First-principles data

| formula | symmetry | case | method | result |
|---|---|---|---|---|
| orthorhombic Ta2W2CN3 | No. 42 | - | DFT (PBE) | mean distance from C to its 6 nearest neighbours 2.217 Å |
| chalcopyrite CuGaTe2 | - | substitutional Se impurity at the Te site (SeTe), 1 in every 16 substituted | DFT (PBEsol) | substitution energy -0.31 eV |